Crystal, System, Method, Remark, Newly formed N–H bond distance in the product state [angstrom]
amorphous Si3N4 surface terminated with 4.3 NH2 and 4.3 NH per nm², "etch step (*N)Si(OH)3 + H2O(g) + H2O(g) → *NH + H2O(g) + Si(OH)4(g) (H2O breaking the last Si-N back bond, with a second H2O as the proton's relay; once the site has reacted with 2 H2O), surface Si with pre-reaction bonds to O of 1.63, 1.64 and 1.64 Å and to N of 1.71 Å, of which the 1.71 Å one breaks, lateral cell area 1.16 nm²", r2SCAN+rVV10, "its edge-sharing tetrahedra may be unusually reactive; one patch of a glass that a learned potential made; one site of one small amorphous model; the surface is metastable, as it has a lower form", 1.01